The reaction NH3(g) → NH2* + H* (dissociative adsorption) at the two atoms of one dimer (bare Si and bare Si) on otherwise H-passivated Si(001)-2×1 surface (in-plane supercell area 2.36 nm²) was studied in HSE06-D3(BJ)//r²SCAN+rVV10 with a ωB97M-V cluster correction (remark: not checked against measurements), where its adsorption energy before reaction (negative if bound) equals -1.47 eV and its reaction energy ΔE, separated reactants → product equals -2.50 eV.

Within HSE06-D3(BJ)//r²SCAN+rVV10, the reaction O-Sn(NMe2)3* + OH → O-Sn(NMe2)2(NMeCH2)* + H2O (hydrogen abstraction by a radical; following O-H* + Sn(NMe2)4 → O-Sn(NMe2)3* + HNMe2; the grafted Sn is bonded to one O of the surface) on α-cristobalite SiO2(101) with 4.9 single silanols per nm² (1.63 nm² cell) (remark: not checked against measurements; the surface has already gained unpaired spins) is found to have an adsorption energy before reaction (negative if bound) of -1.93 eV.

The etch step (*Si)2(*SiH)GeH + H2O(g) → (*Si)(*SiH)GeH(OH) + *SiH (H2O breaking the Ge-Si back bond) on Si0.5Ge0.5(100) (2×1) reconstruction with one H on each atom of the dimers (1.22 nm² cell, Ge site starting with one 1.54 Å bond to H and 2.40, 2.41 and 2.44 Å bonds to Si) was studied in ωB97M-V//r²SCAN+rVV10 (remark: not checked against measurements; one random arrangement of the alloy), where its adsorption energy before reaction (negative if bound) equals -0.26 eV and its ΔE_rxn (separated reactants → product) equals 0.64 eV.

Within r²SCAN+rVV10, the reaction O-H* + HfCl4 → O-HfCl3* + HCl (first ligand exchange) on Ge(100)-(2×1) with OH-Ge-Ge-H dimers, all oriented the same way along the row (in-plane supercell area 1.28 nm²) (remark: not checked against measurements) is found to have an adsorption energy before reaction (negative if bound) of -1.66 eV, an E_rxn (separated products vs. separated reactants) of -0.70 eV, a ΔE_rxn from the separated reactants to the adsorbed products, prior to desorption of -0.86 eV and a desorption energy of the gaseous product of 0.15 eV.